Calculated properties

When a surface Zn atom (bonded to 4 O; 1.3 Å below the adsorbate-free surface's top heavy atom) beside the adsorbed product of the step O-H* + GaCl3 → O-GaCl2* + HCl on hydroxyl-covered wurtzite-type ZnO(0001) bearing 5.6 bridge-bonded OH groups per square nanometer (coverage 0.92 per nm²) is calculated with r²SCAN ΔSCF on r²SCAN+rVV10 geometries (remark: its lab check passed, but had no case like this; the slab has an unscreened polarization field; the product may have lower forms), the ΔBE_final(Zn 2p3/2) vs. substrate peak is 0.21 eV.